crystal; system; method; remark; site-projected s spin magnetisation (PAW sphere) [electrons]; spin-up minus spin-down p occupancy of the atom's PAW sphere [electrons]; on-site d spin population (PAW sphere) [electrons]
low-density amorphous InGaZnO4 (5.24 g/cm³); "Ga atom (neighbours O at 1.78 and 1.91 Å; H at 1.71 Å; nearest metal Ga at 2.96 Å; 1.69 Å from the defect) with the most spin in its sphere at an O vacancy holding one H (charge 0; as H on metal; the missing O was bonded to 2 Ga and 1 Zn; nearest metals Ga at 1.7 Å, Ga at 1.8 Å, Zn at 3.1 Å, Zn at 3.4 Å and In at 3.8 Å)"; DFT (r2SCAN); "a learned potential made the glass; this form is never the stable one in HSE06"; 0.099; 0.111; 0.007